Computed values

Q: What does DFT-r2SCAN give for a (100) slab of orthorhombic WRh$_{3}$ in Pmmn (4.3 Å slab)?
A: The work function is 5.06 eV.

Q: What does DFT-PBEsol give for a (001) slab of monoclinic Ti$_{3}$CuAl$_{2}$ in P2/m (20.5 Å slab)?
A: The work function is 4.31 eV.